| formula | symmetry | system | method | mean density of states in a window of roughly ±0.4 eV centred on E_F [states/eV per atom] |
|---|---|---|---|---|
| tetragonal Sc₃ZnGa₂ | P4/mmm | V_{Ga}×, 24-atom cell | MS-B86bl | 0.649 |